* SrW2O6 (C2/m, No. 12): PBEsol elastic Debye temperature θD 355.9 K
* CrGaAl2 (I4/mmm, No. 139), neutral Al-on-Ga antisite, calculated in a cell of 32 atoms: optB88-vdW electronic density of states near the Fermi level (within about 0.4 eV) 0.395 states/eV per atom, total spin magnetic moment of the cell 0.001 μ_B, largest local spin magnetic moment μ_spin 1.778 μ_B
* Ba3SiCl2 (Immm), (100) surface, 9.4 Å film: HSEsol EA 1.9 eV
* SiSn (Pmna, No. 53), (100)-oriented surface, 6.3 Å slab, dangling bonds saturated with H: r²SCAN+rVV10 EA 3.6 eV
* La2YLu3O9 (P3m1), neutral Lu-on-La antisite (site 2 of 2), 60-atom cell, from the pure elements: PET-OMat-S (machine-learned potential) E_form -1.1 eV
* double perovskite LiLa2SbO6, (010)-oriented surface, 11.5 Å thick layer: HSEsol+SOC ionisation energy 6.7 eV
* Sc3Ti5N8 (R-3m), neutral Ti-on-Sc antisite, 32-atom cell, from the pure elements: LDA (remark: doubtful: it includes the strain energy of another functional's geometry) E_form 0.7 eV
* Ga2AlB5N8 (R3m, No. 160), C replacing N (site 6 of 8), with 3.12% carbon: r2SCAN (remark: doubtful: the moment doesn't fit the electron count, so bands are partly filled on this k-mesh) total spin magnetic moment of the cell 0.836 μ_B, largest local spin magnetic moment μ_spin 0.238 μ_B
* Ca5Pd4Ag (P4/mmm, No. 123), (101)-oriented surface, 6.9 Å thick layer: r2SCAN specific surface energy 1.1 J/m^2
* HfNbSn2S8, neutral S vacancy (site 5 of 8) in a sheet, 36-atom cell, μi = μi(pure element): SOGGA (remark: doubtful: it includes the strain energy of another functional's geometry) E_form 1.8 eV
* Fr2PdBr6 (Fm-3m, No. 225): PET-MAD-S 1.6+D3(BJ) (machine-learned potential) cell volume per atom 34 A^3/atom
* CsK2OCl (P4/mbm, No. 127): r2SCAN incompressibility 20 GPa